At the harmonic transition-state theory on r2SCAN+rVV10//rev-vdW-DF2 level, the reaction CH2C(C)CH* → CH2CC* + CH* on Al/Ru-terminated RuAl(110) (remark: the same calculation in rev-vdW-DF2 missed its lab check on barriers; the slab's lower magnetic state isn't used) shows a log10 of the forward rate coefficient in s⁻¹ at 200 °C of 9.1, a log10 of the forward rate coefficient in s⁻¹ at 300 °C of 9.8, a log10 of the forward rate coefficient in s⁻¹ at 400 °C of 10.4 and a log₁₀(k_−1/s⁻¹), reverse step, per site with θ = 1 for each reacting adsorbate, T = 300 °C of 3.4.
At the r2SCAN with HSE06 band edges level, a substitutional Se impurity at the O site in zircon (ZrSiO4) (remark: the host's gap may be too narrow) shows a (3+/+) level relative to the valence band maximum of 2.09 eV, a (3+/+) level's depth below the conduction band minimum of 4.36 eV, a (+/0) level relative to the valence band maximum of 2.13 eV and a (+/0) level's depth below the conduction band minimum of 4.32 eV.
According to r2SCAN on HSE06 geometries, a complex of a vacant O site and a substitutional Ge impurity at the Zr site in m-ZrO2 (charge -1, spin 1/2, on the O site with 3 Zr at a mean 2.09 Å, about C1 symmetry, nucleus: O with 1 Ge at 1.88 Å and 2 Zr at 2.05 to 2.16 Å, 1.88 Å from the atom with the most spin) has a ¹⁷O CQ of -3.25 MHz and a Voronoi atomic spin population ρ of 0.036 electrons.
At the transition-state theory with Eckart tunneling on PBE0-D3(BJ)//ωB97X-D3(BJ) level, the gas-phase ligand exchange MoCp2Cl2 + AlH3 → MoHCpCl2 + AlH2Cp (remark: not checked against measurements; a lower saddle may exist; needs a change of spin, so may be far slower; another path, which needs no crossing of spins, may set the rate) shows a log10 of the HPL rate coefficient (cm³ molecule⁻¹ s⁻¹) on the triplet PES at 100 °C of -14.1, a log10 of the HPL rate coefficient (cm³ molecule⁻¹ s⁻¹) on the triplet PES at 200 °C of -14.0, a log10 of the HPL rate coefficient (cm³ molecule⁻¹ s⁻¹) on the triplet PES at 300 °C of -13.9 and a log10 of the HPL rate coefficient (cm³ molecule⁻¹ s⁻¹) on the triplet PES at 400 °C of -13.8.